Computed values

Formula  Space group  Case  Method  Remark  Result
Si  Fd-3m  C on Si's site at the intrinsic stacking fault on (111), charge 0  r2SCAN (VASP)  -  Bader charge on C at the site closest to the fault plane -2.4 e; closest carbon–silicon contact at the position nearest the plane of the fault 2.011 Å; off-center displacement of C at the site closest to the fault plane 0.01 Å; net atomic charge of C from Bader analysis, far from the fault -2.4 e; shortest C–Si bond length far from the fault 2.013 Å; C off-site displacement (far from the fault plane) 0.00 Å
amorphous In-Ga-Zn-O (In:Ga:Zn = 5:1:3)  -  O atom (neighbours Zn at 1.90 Å (which has 5 O), In at 2.02 Å (5 O), In at 2.14 Å (6 O)), pristine, quenched model 4, 1 eV broadening, energies calibrated against the measured ZnO peak  r2SCAN with half a core hole  such values missed their lab check; a learned potential made the glass  O K-edge XANES onset energy at σ = 0.25 Mb 530.71 eV; O K-edge XAS centroid (528–548 eV) 538.83 eV; X-ray absorption peak energy Ep (O K edge, 1st of 5 peaks) 532.0 eV; photon energy of O K-edge absorption peak 2 of 5 535.0 eV; hν at O K-edge XAS peak 3 of 5 537.1 eV; photon energy of the 4th of 5 absorption maxima at the oxygen K edge 539.8 eV
amorphous Ga2O3  -  Ga atom (bonded to 4 O; 3.43 Å from the defect) (the higher in coupling of 2 such) at an O vacancy holding one H (charge -1; as H on metal; the missing O was bonded to 4 Ga; nearest metals Ga at 1.2 Å, Ga at 1.5 Å, Ga at 3.2 Å, Ga at 3.4 Å and Ga at 3.4 Å)  r²SCAN  such values missed their lab check; a learned potential made the glass; metals trap two of the electrons, and in HSE06 such forms are almost never as stable as charge +1  NQCC C_Q for Ga-71 9.6 MHz; EFG tensor asymmetry 0.45
pair of neutral C and Cl atoms in vacuum  -  lowest-energy electronic solution found, vs. two non-interacting atoms  scalar-relativistic CCSD(T)  not checked against measurements  V(r = 0.1 Å) 7738.1 eV; V(r = 0.125 Å) 5445.9 eV; V(r = 0.15 Å) 4038.9 eV; V(r = 0.2 Å) 2450.6 eV; V(r = 0.25 Å) 1586.7 eV; V(r = 0.3 Å) 1063.3 eV
gaseous MoH3  -  name: molybdenum trihydride  ωB97M-V//ωB97X-D3(BJ)  -  spin multiplicity of the ground state 4
an isolated pair of neutral Ge atoms  -  lowest electronic state found, head-on collision, by centre-of-mass energy  scalar-relativistic r2SCAN  not checked against measurements  apsis of the collision at 1 eV 1.728 Å; apsis of the collision at 3 eV 1.639 Å; apsis of the collision at 10 eV 1.467 Å; apsis of the collision at 30 eV 1.255 Å; apsis of the collision at 100 eV 1.004 Å; apsis of the collision at 300 eV 0.798 Å
dried amorphous SiO2, with strained, exposed Si and 1.4 free OH per nm²  -  C atom (in C6H10; bonded to 2 H and 2 C; one of 2 alike) of reacted 3-hexyne (inserted into a surface Si-O bond), coverage 0.69 per nm²  HSE06 ΔSCF on r2SCAN+rVV10 geometries  its lab check passed, but had no case like this; one small patch, and a learned potential made the glass; the surface is metastable, as it has a lower form; other products may be lower  C 1s XPS binding energy referred to the vacuum level of the surface before adsorption and calibrated to a single measured peak 290.65 eV
free-standing GeO2(101) thin film (rutile, P42/mnm, 4 cation layers)  -  bare surfaces  one-shot HSE06 on r2SCAN+rVV10 orbitals and geometries  not checked against measurements  surface energy (mean of both faces) 1.60 J m⁻²; relative energy E_rel (bulk P42/mnm rutile = 0) 579.3 meV per cation
gas-phase reaction Sr(C5Me5)2 → Sr(C5Me5) + C5Me5  -  -  a collision-limit estimate on ωB97M-V//PBE0-D3(BJ)  not checked against measurements  common logarithm of an upper bound on the high-pressure-limit rate constant in s⁻¹ at 200 °C -16.9; common logarithm of an upper bound on the high-pressure-limit rate constant in s⁻¹ at 300 °C -10.4; common logarithm of an upper bound on the high-pressure-limit rate constant in s⁻¹ at 400 °C -5.8
AlH2 on Al/Rh-terminated RhAl(110)  -  -  rev-vdW-DF2  -  net Bader charge of the adsorbate 0.86 e; work function shift on adsorption at 1 adsorbate per 1.01 nm² -0.05 eV; wavenumber of the stiffest harmonic adsorbate mode 1883 cm⁻¹
polar orthorhombic (Pca21) ZrO2 with La on 3.12% of the cation sites and Nb on 3.12% of the cation sites  -  stress-free, one quasi-random Zr30LaNbO64 cell, single domain, axis 1 the long one and 3 along the polarization as counted from fluorite  PBEsol  not checked against measurements  C11 343 GPa; C22 367 GPa; C33 350 GPa; C23 125 GPa; C13 106 GPa; C12 138 GPa
OH-terminated m-HfO2(-111) (terminal OH: 2.3 nm⁻², bridging OH: 2.3 nm⁻²)  -  C atom (bonded to 3 H and C; one of 3 alike) of intact adsorbed (2,4-dimethylpentadienyl)(ethylcyclopentadienyl)ruthenium, adsorbed at an areal density of 0.76/nm²  HSE06 ΔSCF on r2SCAN+rVV10 geometries  not checked against measurements  core-level C 1s binding-energy shift (relative to C bonded to 3 H and C in gaseous Ru(EtCp)(dmpd), 1.51 Å from its heavy neighbour) -0.26 eV
amorphous In-Ga-Zn oxide (In:Ga:Zn = 4:2:3)  -  O atom (of a hydroxyl; neighbours In at 2.30 Å (which has 6 O), In at 2.33 Å (5 O), In at 2.33 Å (5 O); H at 0.971 Å; 0.97 Å from the defect) at interstitial H (charge -1; as a hydroxyl; nearest metals Zn at 2.5 Å, In at 2.7 Å, In at 2.7 Å, In at 2.9 Å and Ga at 3.1 Å)  HSE06 on r2SCAN geometries  such values missed their lab check; a learned potential made the glass; it may ionize in a larger cell; metals trap two of the electrons, and in HSE06 such forms are almost never as stable as charge +1  oxygen-17 quadrupolar coupling C_Q -6.51 MHz; EFG tensor asymmetry 0.46
outward diffusion of H at the Ru(0001) surface  -  1.7 H atoms/nm², from its most stable site 2.15 to 4.3 Å deep to that up to 2.15 Å deep, no tunneling  r2SCAN+rVV10 + harmonic transition-state theory on rescaled rev-vdW-DF2 geometries and vibrations  -  log₁₀[k(200 °C)/s⁻¹] 5.0; log₁₀[k(300 °C)/s⁻¹] 6.4; log₁₀[k(400 °C)/s⁻¹] 7.4
clean Cu(111)  -  pentakis(dimethylamido)tantalum adsorbed, 0.88 nm² periodic slab model  transition-state theory on rev-vdW-DF2//r2SCAN+rVV10  this method missed its lab check on desorption; crowded by its periodic images  molecular desorption activation energy from the local Arrhenius slope at 250 °C 1.00 eV; log10 of the molecular desorption rate constant in s⁻¹ at 150 °C 6.3; log10 of the molecular desorption rate constant in s⁻¹ at 250 °C 8.6; log10 of the molecular desorption rate constant in s⁻¹ at 350 °C 10.1; log10 of the molecular desorption rate constant in s⁻¹ at 450 °C 11.2
Ag segregated at the fcc Ir Σ5 (210)[001] symmetric tilt GB  -  replacing Ir, 3.03 solute atoms per nm²  r²SCAN  -  nearest-neighbor Ag-Ir distance (shortest) 2.85 Å; net Bader charge of the Ag solute atom 0.23 e; increase in normal expansion over the pure, solute-free grain boundary 0.08 Å